{"formula": "InGaZnO4 (amorphous, low density, 5.24 g/cm³)", "case": "In atom (neighbours O at 2.06, 2.07, 2.16, 2.17 and 2.25 Å; nearest metal Ga at 2.91 Å; 6.5 Å from the defect) at an O vacancy (charge +1; the missing O was bonded to 2 In and 1 Ga; nearest metals In at 2.4 Å, In at 2.5 Å, Ga at 3.1 Å, Ga at 3.1 Å and In at 3.5 Å)", "xc": "HSE06 on r2SCAN geometries", "remark": "a learned potential made the glass; this form is never the stable one in HSE06", "s-orbital spin population in the atom's PAW sphere [electrons]": 0.004, "p-projected spin density integrated over the atomic PAW sphere [electrons]": 0.002, "spin-up minus spin-down d occupation in the atom's PAW sphere [electrons]": 0.000}